Simulation summary

| formula | space group | theory | effective nonlinear optical coefficient at 1064 nm maximized over phase-matching directions [pm/V] |
|---|---|---|---|
| Hf3ZrO8 | I-42m, #121 | Miller's rule for second-harmonic generation (r2SCAN's χ⁽²⁾, scaled to HSE06's gap) | 0.36 |
| hafnium titanate (HfTiO4) | P2_12_12, #18 | Miller's rule for second-harmonic generation (r2SCAN's χ⁽²⁾, scaled to HSE06's gap) | 1.70 |